{"compound": "Ru", "space_group": "P63/mmc", "system": "in tension along [10-11], other stresses relaxed", "method": "r2SCAN", "distance between the Ru-Ru neighbours that the load stretches most (at 0% tensile strain) [Å]": 2.641, "distance between the Ru-Ru neighbours that the load stretches most (at 1% tensile strain) [Å]": 2.665, "distance between the Ru-Ru neighbours that the load stretches most (at 2.5% tensile strain) [Å]": 2.702, "distance between the Ru-Ru neighbours that the load stretches most (at 5% tensile strain) [Å]": 2.773, "distance between the Ru-Ru neighbours that the load stretches most (at 7.5% tensile strain) [Å]": 2.859, "distance between the Ru-Ru neighbours that the load stretches most (at 8.8% tensile strain) [Å]": 2.920}